First-principles data

We ran r2SCAN on SnIn2GeP4 [Fmm2, No. 42] and found that its density of states within about 0.2 eV of the Fermi level is 0.093 states/eV per atom. When C6H6IP [P21/m, No. 11] (-0.8% uniaxial strain along [010]) is calculated with HSE06+D3, the volume is 13.9 Å³ per atom.